Computed values

| Compound | Space group | Case | Method | Remark | Result |
|---|---|---|---|---|---|
| model native oxide of Mo: a-MoO3, 4.1 OH nm⁻² | - | reaction Hf(NMe2)4 → Hf(NMe2)3* + NMe2* (Hf(NMe2)4 = tetrakis(dimethylamido)hafnium) at a full inhibitor layer of (dimethylamino)trimethylsilane (bound by SiMe3(NMe2) + H* → SiC3H9* + C2H7N; 2.7 per nm²), 1.46 nm² cell, gas at 10 Pa | transition-state theory on rev-vdW-DF2//r2SCAN+rVV10 | not checked against measurements; a surface atom is drawn up, over an unknown barrier; from a constrained structure, not a true saddle; one patch of a glass that a learned potential made; with estimated vibrations | decadic logarithm of the rate coefficient in s⁻¹ for reaction out of the adsorbed state at 250 °C 1.1 |
| interstitial O near the interface of amorphous HfO2 on amorphous In3GaZn2O8 | - | 1.0 Å into the amorphous HfO2 from interface 1, bonded to 1 In + 2 O at charge +2, bonded to 1 Hf + 1 In + 1 Zn at charge -2 | HISS | one site in one model; the same calculation in HSE06 missed its lab check | effective correlation energy U_eff at charge state +1 1.79 eV; effective correlation energy U_eff at charge state 0 1.00 eV; effective correlation energy U_eff at charge state -1 -0.91 eV |
| sinoite (Si2N2O) | - | Cu-for-Si substitution (CuSi), charge 0, spin 3/2, about C1 symmetry, nucleus: N with 2 Si at 1.75 to 1.77 Å and 1 Cu at 1.89 Å, 1.89 Å from the atom with the most spin | HSE06 | - | ¹⁴N A-tensor eigenvalue of smallest magnitude 7.87 MHz; intermediate-magnitude principal value of the ¹⁴N hyperfine tensor 16.4 MHz; largest-magnitude principal value of the ¹⁴N hyperfine tensor 43.2 MHz; core contribution to A_iso(¹⁴N) -14.1 MHz |
| H loss from SeH(CF3)⁺ to give Se(CF3)⁺ in the gas phase | - | - | ωB97M-V//ωB97X-D3(BJ) | not checked against measurements | 0 K dissociation energy 3.26 eV |
| bare Cu(111) | - | isopropoxodimethylaluminium adsorbed, 0.88 nm² cell | r2SCAN+rVV10 | - | molecular E_ads, negative for exothermic adsorption -1.56 eV |
| isolated Ru adatom on Mo(110) with 25% Cr in the top layer | - | - | RPBE | the same calculation in r2SCAN+rVV10 missed its lab check on metal adatoms; the added element's arrangement is assumed | Ead, free-atom reference (negative for exothermic adsorption) -5.893 eV |
| gallium aluminum nitride (GaAl7N8) | Cm, #8 | C-for-Ga substitution (CGa), an ordered alloy | HSE06 | a charge may not be stable; this method missed its lab check on levels | 0–0 transition energy for hole capture starting from charge state 0 3.87 eV; Franck–Condon relaxation energy on hole trapping by the 0 charge state 1.46 eV; mean phonon energy Eph for capture of a hole by the 0 charge state 74 meV; lower limit on the Huang–Rhys factor for hole capture by a center of charge 0 19.7; crossing-point barrier for nonradiative multiphonon hole capture by the center in charge state 0 0.99 eV; Eem (radiative h⁺ capture, initial charge 0) 2.41 eV |
| freestanding HfO2 thin film with (111) surfaces and 5 cation layers derived from the cubic P-43m structure | - | with 2 × (O replaced by NH) on each face per 44 Å² cell | PBEsol on r2SCAN+rVV10 geometries | not checked against measurements; the film left that phase as it relaxed, and what it became depends on the search | excess energy normalised to surface area, averaged over both sides, taking the crystal and free NH3 and H2O at 0 K as zero 1.761 J m-2; formation energy relative to bulk monoclinic P21/c and gas-phase NH3 and H2O at 0 K 643.8 meV per cation |
| cubic InP | F-43m, #216 | pair made of a Si-for-In substitution and a P-on-In antisite defect (SiIn–PIn), charge +1, Cs symmetry, local vibrational mode: the 9th highest of 10 found about its light atoms, in a phonon gap | r2SCAN | the defect has a further local mode, which wasn't calculated; further local modes may be missing | fraction of the mode's kinetic energy localized on the defect's Si atom 0.21; squared amplitude of the normalized mass-weighted eigenvector on a P atom 2.33 Å from the defect Si 0.16; squared amplitude of the normalized mass-weighted eigenvector on a P atom 2.29 Å from the defect Si 0.10; fraction of the mode's kinetic energy localized on the defect's P atom 0.07; fraction of the mode's kinetic energy on a nearby In atom (larger contribution of 2 such atoms) 0.06; squared amplitude of the normalized mass-weighted eigenvector on a P atom 2.21 Å from the defect Si 0.05 |
| the bcc W(110) / about 10 Å of melt-quenched W2N / bcc W(110) junction | - | the lowest in energy of 3 small samples, listed from the bottom up, close-packed rows parallel | PBEsol | the same calculation in r2SCAN missed its lab check; a learned potential made the glass; the film has reacted with the leads | W_sep (rigid) at the weakest rigid cut 5.93 J m-2; relaxed work of separation at the weakest rigid cut 3.60 J m-2; rigid work of separation between the lower W and the W2N 6.71 J m-2; unrelaxed separation work between the W2N and the overlying W 7.15 J m-2 |
| 4H-SiC (P63mc) doped with antimony to 1.3×10²¹ cm⁻³ (2.78% of the silicon sites) | - | periodic array of neutral dopants, site beside 4 C (quasi-cubic), at the undoped r2SCAN lattice, site symmetry 3m, no spin-orbit coupling | HSE06 on r2SCAN geometries | not checked against measurements; another form is close in energy, and other methods may prefer it | Fermi level position above the conduction band edge of the undoped host in the rigid-band approximation (RBA) at the same electron count 0.377 eV; Fermi-level density of states N(EF) for the same number of electrons in rigid host bands 7.6e+21 per eV per cm³ |
| C-doped (10-13)[1-210] symmetric tilt GB in hcp Ru | - | one solute atom per 0.67 nm² | PBEsol | only its sign in r2SCAN was checked against measurements | Rice-Wang strengthening energy per solute atom (positive = strengthening, negative = embrittling), solute in its most stable site on either fracture surface -0.27 eV |
| MoBr4 adsorbed on the Mo/N-terminated (001) surface of β-Mo2N | - | - | detailed balance with unit sticking on rev-vdW-DF2 | this method missed its lab check on binding energies | log10(kd/s⁻¹) for desorption at 200 °C -45.0; log10(kd/s⁻¹) for desorption at 300 °C -33.9; log10(kd/s⁻¹) for desorption at 400 °C -26.1 |
| C | Fd-3m, #227 | interstitial As (As_i) | HSE06 | this charge state isn't settled | nearest-neighbour As–C distance, charge state +2 1.74 angstrom; nearest-neighbour As–C distance, charge state +1 1.70 angstrom |
| zinc-blende ZnSe | - | Ga-for-Zn substitution (GaZn) | DD-RSH-CAM | - | nearest-neighbour Ga–Se distance, charge state -1 2.59 angstrom; Ga displacement from the ideal lattice site, charge state -1 1.59 angstrom |
| PtAl2 intermetallic | Fm-3m, #225 | nitrogen trapped by the platinum vacancy | r2SCAN+rVV10 on rescaled r2SCAN geometries | not checked against measurements; a lower, broken-up form of the interstitial isn't counted | log₁₀(N_vac/N_host) for a trapped N fraction of 0.5 at T = 100 °C -37.6; log₁₀(N_vac/N_host) for a trapped N fraction of 0.5 at T = 400 °C -21.1; log₁₀(N_vac/N_host) for a trapped N fraction of 0.5 at T = 800 °C -13.5 |